Computed values

Within PET-MAD-S 1.6 (machine-learned potential), Y2Zr4Pt5Rh [I4/mmm] is found to have an elastic Debye temperature of 187.8 K.
Within PBEsol, Zr<sub>2</sub>CdN [Cmcm, orthorhombic] is found to have an elastic Debye temperature of 407.2 K.
Within PBEsol, SrMgAg<sub>2</sub> [R-3m, rhombohedral] is found to have an elastic Debye temperature of 214.2 K.
FrLuTe<sub>2</sub> [P6<sub>3</sub>/mmc, hexagonal] was studied in PBEsol, where its elastic Debye temperature equals 154.9 K.
Within PBEsol, Ca<sub>4</sub>N<sub>2</sub>BrI [R-3m, rhombohedral] is found to have an elastic Debye temperature of 371.3 K.
AuBiTe<sub>2</sub> [R-3m, rhombohedral] was studied in PBEsol, where its elastic Debye temperature equals 147.8 K.
Within PBEsol, Ta<sub>2</sub>WNi [P4/mmm, tetragonal] is found to have an elastic Debye temperature of 273.0 K.
Within PET-OMat-S (machine-learned potential), Sr3PN [Cm] is found to have an elastic Debye temperature of 194.9 K.